DFT results

compound  system  method  remark  mean initial-state O 1s binding-energy shift (relative to the same atoms without the defect) [eV]
a-InGaO (In:Ga = 2:1)  13 O atoms (those within 4 Å of the defect) at interstitial H (charge -1; as H on metal; nearest metals Ga at 1.6 Å, In at 2.5 Å, In at 2.8 Å, In at 3.0 Å and Ga at 3.2 Å)  r2SCAN  not checked against measurements; a learned potential made the glass; usually not the lowest form at this charge; without the cell's charged background, about 0.2 eV higher per unit of positive charge  -0.18